| formula | method | remark | result |
|---|---|---|---|
| GaAs0.6875Sb0.3125/ZnSe0.5Te0.5 on ZnSe0.5Te0.5(110) | HSE06 + spin-orbit coupling | - | VBO (GaAs0.6875Sb0.3125 relative to ZnSe0.5Te0.5) 0.754 eV; theoretical bandgap of GaAs0.6875Sb0.3125 0.603 eV; theoretical bandgap of ZnSe0.5Te0.5 1.944 eV |
| Zr3Si(100) contact to BaSrTi2O6(110) [perovskite (100)] | r2SCAN+rVV10 with HSE06 band edges | this method failed a lab check: a barrier's change between two metals on one substrate | Schottky barrier Φ_n 0.08 eV; Schottky barrier Φ_p 3.22 eV |
| amorphous Al0.9Si0.1O1.55 on GaAs | dielectric-dependent PBE0 | a learned potential made the glass; this method failed its lab check | theoretical E_g of the dielectric 7.500 eV |
| Y5Ge3 on Si(111) | r2SCAN with HSE06 band edges | - | Schottky barrier Φ_n 0.33 eV; Schottky barrier Φ_p 0.78 eV |